Calculated properties

Crystal & System & Theory & Remark & Longest Si–H bond in the adsorbed species [Å] & Adsorbate Si–Si bond length [Å] \\
\hline
Si3H8 adsorbed on Si-terminated IrSi(011) (axes b < a < c) precovered with 4.4 PF3 per nm² & cell cross-section 1.57 nm^2 & rev-vdW-DF2 & - & 1.50 & 2.35 \\
Si$_{2}$H$_{6}$ adsorbed on Rh(211) precovered with hexafluoroacetylacetonate at 1.7 per nm² & 1.78 nm² cell, hfac: hexafluoroacetylacetonate & rev-vdW-DF2 & an adsorbed state may be short-lived; only a state on top of the layer, and a chemisorbed one may have been missed; it may split as it lands; the layer has a lower arrangement that the search missed & 1.50 & 2.34 \\